When MoCl5 adsorbed on a full inhibitor layer of ethanol (bound by EtOH → C2H5O* + ½ H2; 5.7 per nm²), less one molecule per cell, on clean ruthenium (0001) surface (1.57 nm² periodic slab model) is calculated with transition-state theory on r2SCAN+rVV10 (remark: not checked against measurements; the inhibitors move aside, over an unknown barrier; with estimated vibrations), the Arrhenius activation energy of molecular desorption (400 °C) is 4.85 eV, the log10 of the prefactor of molecular desorption in s⁻¹ (400 °C) is 18.6, the log10 of the rate constant of molecular desorption in s⁻¹ (250 °C) is -28.1, the log10 of the rate constant of molecular desorption in s⁻¹ (400 °C) is -17.7 and the log10 of the rate constant of molecular desorption in s⁻¹ (550 °C) is -11.1.